First-principles data

When Y on Mo's site beside a vacancy of Te in free-standing monolayer 2H-MoTe2 is calculated with HSE (remark: not checked against measurements), the formation energy when neutral (from hcp Y, bcc Mo and solid Te) is 1.12 eV.